Simulation summary

When fluorite europium(II) fluoride is calculated with HSE06+D3, the spin moment of Eu is 6.81 μB. We ran optB88-vdW on Ca3Fe2Si3O12 in Ia-3d and found that its isotropic shear modulus is 79.4 GPa, its isotropic Young's modulus is 201 GPa, its isotropic Poisson's ratio is 0.267, its elastic constant C11 is 260 GPa, its elastic constant C12 is 86.6 GPa and its elastic constant C13 is 86.6 GPa. Experiment gives Ca3Fe2Si3O12 (Ia-3d) a shear modulus of 90 GPa (andradite, garnet, single crystal, 298 K, 96 mol% andradite), a C11 of 289 GPa (andradite, garnet, single crystal, 298 K, 96 mol% andradite) and a C12 of 92 GPa (andradite, garnet, single crystal, 298 K, 96 mol% andradite).